Calculated properties

| Crystal | Space group | Theory | Remark | E_form [eV/atom] |
|---|---|---|---|---|
| ZnGaSnAs3 | Imm2 | optB86b-vdW | doubtful: it includes the strain energy of another functional's geometry | -0.2 |